| Compound | Space group | System | Theory | Heat of mixing [meV atom⁻¹] | ΔH_mix/[x(1 − x)] [eV per shared site] | ρ_calc [g/cm^3] | Volume expansion relative to Vegard's rule [%] |
|---|---|---|---|---|---|---|---|
| Sc₀.₅Zr₀.₅Au₃ | Pmmn | random mixed crystal | r2SCAN | -1.5 | -0.023 | 15.11 | 0.0 |
| Hf₀.₉₅₂Co₀.₀₄₈S₂ | P3̄m1 | random mixed crystal | r2SCAN+rVV10 | 23.5 | 1.555 | 5.98 | -0.2 |